When RbNaAl2Br8 (R-3, rhombohedral) is calculated with r2SCAN+rVV10, the nearest neighbours (Al–Br) is 2.30 Å, the nearest neighbours (Na–Br) is 2.96 Å and the nearest neighbours (Rb–Br) is 3.75 Å.